1. a-Ta₂O₅ (4.7 OH/nm²), C atom (bonded to 2 O and C) of intact adsorbed acetic acid, surface concentration Γ = 0.79 nm⁻²: HSE06 ΔSCF on r2SCAN+rVV10 geometries (remark: not checked against measurements; one small patch, and a learned potential made the glass; the surface is metastable, as it has a lower form; at best metastable, as a reacted form is lower; less sure, as electrons probably drifted into a level that the hole pulls down) C 1s core-level shift with respect to C bound to 2 O and another C in gaseous AcOH -0.91 eV